Ni on Ge's site in Ge4SeS3 (P-1) (an ordered alloy, on the 2i site with 3 S neighbours at a mean 2.44 Å) was studied in DD-RSH-CAM, where its nearest-neighbor Ni-S distance (charge state 0) equals 2.33 Å and its magnitude of the Ni displacement from its lattice site for defect charge 0 equals 0.35 Å.